{"compound": "SnPSeS₂", "space_group": "Pc", "method": "r²SCAN+rVV10", "net spin moment [Bohr magnetons per atom]": 0.00}
{"compound": "La₃B₂N₄", "space_group": "Immm", "method": "PBE", "density [g/cm3]": 6.37, "decomposition energy (negative if stable) [meV per atom]": -19, "cohesive energy per atom [eV atom⁻¹]": 6.45, "DOS at EF [per eV per atom]": 0.13, "lab value": "density 6.42 g/cm³ (orthorhombic, calculated from X-ray cell, X-ray diffraction)"}
{"compound": "lambda-PrBO₃", "method": "r2SCAN", "ΔHf [eV atom⁻¹]": -3.28}
{"compound": "cubic perovskite CsCaF3", "space_group": "Pm-3m", "method": "r2SCAN", "ΔHf [eV atom⁻¹]": -3.74}
{"compound": "Li₅Sn", "space_group": "F-43m", "method": "r2SCAN", "net spin moment [Bohr magnetons per atom]": 0.17}
{"compound": "CuCoO(PO4)", "space_group": "C2/c", "method": "r²SCAN+U", "largest site-resolved magnetic moment [μ_B]": 2.54, "saturation magnetization [T]": 0.00, "FM stabilisation energy against the most favourable competing order [meV per magnetic atom]": -25.4}
{"compound": "Sr₄CaLa", "space_group": "P-3m1", "method": "the learned potential PET-MAD, at its own relaxed structure and not DFT's", "mean atomic volume of the MLFF-optimized structure [Å³/atom]": 49.03, "ML-potential energy of formation for structures optimised with the same potential [eV atom⁻¹]": 0.072, "energy relative to competing phases from a machine-learning potential at its own optimized geometries [meV per atom]": 72}
{"compound": "LuNbO₄", "space_group": "I4₁/amd", "method": "r2SCAN", "density [g/cm3]": 6.55, "cohesive energy per atom [eV atom⁻¹]": 6.98}
{"compound": "NaCdCl₃", "space_group": "R-3m", "method": "HSE06+D3", "volume per atom [Å³/atom]": 26.0}
{"compound": "NiPO4", "space_group": "Cmcm", "method": "r²SCAN+U", "net spin moment [Bohr magnetons per atom]": 0.44}
{"compound": "KCaBr₃", "space_group": "Cmcm", "method": "r²SCAN+rVV10", "density [g/cm3]": 3.37, "decomposition energy (negative if stable) [meV per atom]": -19, "cohesive energy per atom [eV atom⁻¹]": 3.71}
{"compound": "NpPdAs", "space_group": "P6₃/mmc", "method": "r2SCAN", "ΔHf [eV atom⁻¹]": -1.12}
{"compound": "AgCrS₂", "space_group": "R-3m", "method": "HSE06", "calculated smallest direct band-gap energy Eg,dir [eV]": 2.45}
{"compound": "Cu2MgS2", "space_group": "P-3m1", "method": "HSE06, on the structure from HSEsol", "high-frequency dielectric constant (HSE06)": 6.70}
{"compound": "Ba₃ThSe₇", "space_group": "Imm2", "method": "r²SCAN+rVV10", "shear elastic modulus [GPa]": 21, "modulus of elasticity in tension [GPa]": 55}
{"compound": "WOs₂", "space_group": "Cmcm", "method": "PBE", "density [g/cm3]": 20.96, "decomposition energy (negative if stable) [meV per atom]": 67, "cohesive energy per atom [eV atom⁻¹]": 8.39, "DOS at EF [per eV per atom]": 0.75}
{"compound": "K2V4F13", "space_group": "I4/mmm", "method": "r2SCAN", "calculated Eg [eV]": 0.42}
{"compound": "AlCr₃O₆", "space_group": "P2", "system": "transition: Néel", "method": "r²SCAN+U fit to orders", "Weiss constant from a fit to ordered spin states [K]": -182, "magnon bandwidth from energy mapping [meV]": 57, "magnon velocity from energy mapping [km/s]": 9.2}
{"compound": "B2 LaHg", "method": "PBEsol", "remark": "the magnetic order is undecided", "largest site-resolved magnetic moment [μ_B]": 0.13, "saturation magnetization [T]": 0.06, "absolute spin polarisation at the Fermi level [%]": 17, "FM stabilisation energy against the most favourable competing order [meV per magnetic atom]": 3}
{"compound": "SrOs₂O₆", "space_group": "C2/m", "method": "r2SCAN", "largest site-resolved magnetic moment [μ_B]": 0.93, "saturation magnetization [T]": 0.00, "FM stabilisation energy against the most favourable competing order [meV per magnetic atom]": -152}
{"compound": "CsCrCoP2", "space_group": "I-4m2", "method": "r2SCAN", "remark": "the magnetic order is undecided", "largest site-resolved magnetic moment [μ_B]": 2.20, "saturation magnetization [T]": 0.00, "absolute spin polarisation at the Fermi level [%]": 0.0, "FM stabilisation energy against the most favourable competing order [meV per magnetic atom]": -1}
{"compound": "Sr2CoGaO5", "space_group": "Pbam", "method": "r²SCAN+U", "density [g/cm3]": 5.65}
{"compound": "NH4SnN2I3", "space_group": "R3m", "method": "HSE06", "calculated smallest direct band-gap energy Eg,dir [eV]": 2.53}
{"compound": "MnAu₂O₄", "space_group": "I4₁/a", "method": "r²SCAN+U", "volume per atom [Å³/atom]": 12.2}
{"compound": "Cs2AuCl4", "space_group": "Cmmm", "method": "r²SCAN+rVV10", "ΔHf [eV atom⁻¹]": -1.57}
{"compound": "InUNS₂", "space_group": "P4/nmm", "method": "r2SCAN", "density [g/cm3]": 7.40, "decomposition energy (negative if stable) [meV per atom]": 18, "cohesive energy per atom [eV atom⁻¹]": 5.02, "DOS at EF [per eV per atom]": 0.73}
{"compound": "LuYF₆", "space_group": "P-3", "method": "HSE06", "calculated smallest direct band-gap energy Eg,dir [eV]": 10.70}
{"compound": "BaThO₃", "space_group": "Pnma", "method": "r2SCAN", "ΔHf [eV atom⁻¹]": -3.63}
{"compound": "GdAsS", "space_group": "Pnma", "method": "r2SCAN", "largest site-resolved magnetic moment [μ_B]": 6.99, "saturation magnetization [T]": 0.00, "absolute spin polarisation at the Fermi level [%]": 0.0, "FM stabilisation energy against the most favourable competing order [meV per magnetic atom]": -6}
{"compound": "Zn₄Ni₃O₈", "space_group": "I4/mmm", "method": "r²SCAN+U", "calculated smallest direct band-gap energy Eg,dir [eV]": 1.15}
{"compound": "Li₇Ir₆In₃", "space_group": "R-3m", "method": "r2SCAN", "density [g/cm3]": 11.16, "cohesive energy per atom [eV atom⁻¹]": 3.97, "DOS at EF [per eV per atom]": 0.44}
{"compound": "RbTl₂F₇", "space_group": "I4/mmm", "method": "r2SCAN", "volume per atom [Å³/atom]": 15.0}